First-principles data

r2SCAN+rVV10 with HSE06 band edges predicts that the trirutile-type Bi<sub>2</sub>MgO<sub>6</sub>(100)/cubic C(100) heterojunction has a ΔE<sub>v</sub> (Bi<sub>2</sub>MgO<sub>6</sub> relative to C) of -0.15 eV and a ΔE<sub>c</sub> (Bi<sub>2</sub>MgO<sub>6</sub> relative to C) of -4.39 eV.